Calculated properties

HgGaSbTe (P2221) was studied in HSE06, where its calculated band gap equals 0.00 eV.